Calculations on a surface O atom (bonded to H and 3 La; 0.3 Å below the adsorbate-free surface's top heavy atom; one of 2 alike) beside reacted SiCl4 (split into Cl3Si (on O) and Cl (on La)) on hydroxylated hexagonal La2O3(0001) surface at a coverage of 10.0 OH nm⁻² (θ = 0.83 nm⁻²) with r2SCAN ΔSCF on r2SCAN+rVV10 geometries (remark: its lab check passed, but had no case like this; one of several forms of this termination; the surface is metastable, as it has a lower form; other products may be lower; a little less sure, as it converged slowly) yield an O 1s core ionization energy (relative to the vacuum level of the surface with no adsorbate, calibrated using one experimental peak) of 534.18 eV. Calculations on a surface O atom (bonded to H and 2 Zr, and to Zr of the adsorbate; level with the adsorbate-free surface's top heavy atom) beside the adsorbed product of the step O-H* + Zr(NEtMe)4 → O-Zr(NEtMe)3* + HNEtMe on hydroxylated (001) face of monoclinic-phase ZrO2 bearing 7.5 bridging OH groups per square nanometer (θ = 0.93 nm⁻²) with PBEsol ΔSCF on r2SCAN+rVV10 geometries (remark: its lab check passed, but had no case like this; the product may have lower forms) yield an O 1s core ionization energy (relative to the vacuum level of the surface with no adsorbate, calibrated using one experimental peak) of 536.84 eV and an O 1s relative binding energy (substrate line set to zero) of 1.70 eV. Calculations on a surface O atom (bonded to H and Al, and to Mo of the adsorbate; donating an H bond to O; 0.1 Å above the adsorbate-free surface's top heavy atom) beside intact adsorbed MoO2Cl2 on (0001) face of AlN with three quarters of its outermost aluminum atoms bound to OH and the remainder to H2O (θ = 1.00 nm⁻²) with HSE06 ΔSCF on r2SCAN+rVV10 geometries (remark: its lab check passed, but had no case like this; the slab has an unscreened polarization field; the surface is metastable, as it has a lower form; the slab's own field lowers the top's lines by roughly 0.55 eV against the substrate's) yield an O 1s core ionization energy (relative to the vacuum level of the surface with no adsorbate, calibrated using one experimental peak) of 536.43 eV. Calculations on an O atom (bonded to H and C; donating an H bond to O) of intact adsorbed EtCOOH on pristine (101) facet of anatase TiO2 (θ = 0.86 nm⁻²) with PBEsol ΔSCF on r2SCAN+rVV10 geometries yield an O 1s core ionization energy (relative to the vacuum level of the surface with no adsorbate, calibrated using one experimental peak) of 538.89 eV and an O 1s relative binding energy (substrate line set to zero) of 3.22 eV. Calculations on a surface O atom (bonded to H and Ga, and to Zr of the adsorbate; accepting an H bond from O; 0.5 Å below the adsorbate-free surface's top heavy atom) beside the adsorbed product of the step O-H* + ZrCp(NMe2)3 → O-Zr(C5H5)(NMe2)2* + HNMe2 on hydroxylated β-Ga2O3(010), with 5.8 terminal OH and 5.8 bridging OH per nm² (coverage 0.73 per nm²) with PBEsol ΔSCF on r2SCAN+rVV10 geometries (remark: its lab check passed, but had no case like this; the product may have lower forms) yield an O 1s core ionization energy (relative to the vacuum level of the surface with no adsorbate, calibrated using one experimental peak) of 536.63 eV and an O 1s relative binding energy (substrate line set to zero) of 0.86 eV. Calculations on a surface O atom (bonded to 4 Mg, and to N of the adsorbate; 0.6 Å above the adsorbate-free surface's top heavy atom) beside reacted NF3 (split into FN (on Mg and O) and 2 × F (on Mg)) on bare MgO(100) (coverage 0.71 per nm²) with HSE06 ΔSCF on r2SCAN+rVV10 geometries (remark: its lab check passed, but had no case like this; other products may be lower; less sure, as electrons probably drifted into a level that the hole pulls down) yield an O 1s core ionization energy (relative to the vacuum level of the surface with no adsorbate, calibrated using one experimental peak) of 539.18 eV and an O 1s relative binding energy (substrate line set to zero) of 5.48 eV. With PBEsol ΔSCF on r2SCAN+rVV10 geometries, we obtain for an O atom (bonded to C, and to Ir of the surface) of intact adsorbed EtCOOH on (111) surface of iridium with 25% of its fcc hollows occupied by oxygen in a 2×2 superstructure (θ = 0.98 nm⁻²) (remark: its lab check passed, but had no case like this; at best metastable, as a reacted form is lower) an O 1s core-level binding energy (CLBE, Fermi-level reference, aligned to one measured peak) of 532.09 eV. Calculations on an O atom (bonded to 2 Si at 1.63 Å and 1 La at 2.71 Å; bonded to the added La; 4.5 Å into the amorphous SiO2 from the electrode's outer plane) at La on Si's site (3.0 Å into the amorphous SiO2 from the electrode's outer plane) in a stack of a-SiO2 between two W(110) contacts (1.8 extra O/nm²) with PBEsol ΔSCF on r2SCAN geometries (remark: atoms' shifts narrowly missed their lab check; one small model of the interface; the stack has a lower, rebuilt form; includes a wider rearrangement of the stack; atoms move off their sites; the oxide's binding energies are probably too high) yield an O 1s XPS peak position in binding energy (EF = 0, calibrated to one measured peak) of 533.49 eV. With PBEsol ΔSCF on r2SCAN+rVV10 geometries, we obtain for an O atom (bonded to C and Si, and to Ti of the surface; O-C 1.42 Å, O-Si 1.71 Å, O-surface Ti 2.27 Å) of intact adsorbed Si(nPr)(OMe)3 on TiN(100) (clean surface) (θ = 0.56 nm⁻²) (remark: its lab check passed, but had no case like this; the hole is probably overscreened in this small cell) an O 1s core-level binding energy (CLBE, Fermi-level reference, aligned to one measured peak) of 533.48 eV. With PBEsol ΔSCF on r2SCAN+rVV10 geometries, we obtain for a surface O atom (bonded to H and Si, and to In of the adsorbate; donating an H bond to O; level with the adsorbate-free surface's top heavy atom) beside intact adsorbed InMe3 on hydroxylated α-quartz SiO2(10-10) with 7.6 vicinal silanol groups per nm² (θ = 0.76 nm⁻²) (remark: its lab check passed, but had no case like this) an O 1s core ionization energy (relative to the vacuum level of the surface with no adsorbate, calibrated using one experimental peak) of 538.27 eV and an O 1s relative binding energy (substrate line set to zero) of 0.20 eV. Calculations on an O atom (bonded to H and O, and to Hf of the surface) of intact adsorbed H2O2 on hydroxylated (001) face of monoclinic-phase HfO2 bearing 7.6 bridging OH groups per square nanometer (θ = 0.95 nm⁻²) with HSE06 ΔSCF on r2SCAN+rVV10 geometries (remark: its lab check passed, but had no case like this; less sure, as electrons probably drifted into a level that the hole pulls down) yield an O 1s core ionization energy (relative to the vacuum level of the surface with no adsorbate, calibrated using one experimental peak) of 540.10 eV and an O 1s relative binding energy (substrate line set to zero) of 4.79 eV. Calculations on an O atom (in HO4Ru; bonded to Ru) of reacted RuO4 (turned into HO4Ru (with H from the slab, on Ge)) on Ge(100)(2×1) with 0.5 ML OH and 0.5 ML H paired on each dimer, with OH confined to one side of the row (θ = 0.78 nm⁻²) with r2SCAN ΔSCF on r2SCAN+rVV10 geometries (remark: its lab check passed, but had no case like this; other products may be lower; less sure, as electrons probably drifted into a level that the hole pulls down) yield an O 1s core ionization energy (relative to the vacuum level of the surface with no adsorbate, calibrated using one experimental peak) of 535.19 eV.